Computed values

A surface Mo atom (bonded to 10 Mo, and to 2 Cl and W of the adsorbate; 0.3 Å above the adsorbate-free surface's top heavy atom; one of 2 alike) beside reacted WCl5 (split into ClW (on Mo) and 4 × Cl (on Mo)) on pristine Mo(110) (adsorbed at an areal density of 0.89/nm²) was studied in r2SCAN on r2SCAN+rVV10 geometries (remark: other products may be lower), where its Bader atomic charge q(Mo) in the electronic ground state equals 0.38 e and its final-state Bader charge of Mo, including the core-hole charge equals -0.07 e.